With optB88-vdW, we obtain for orthorhombic Cu4Ni3Co (space group Cmm2, No. 35) (remark: doubtful: it includes the strain energy of another functional's geometry) a ΔE_f of 0.07 eV atom⁻¹.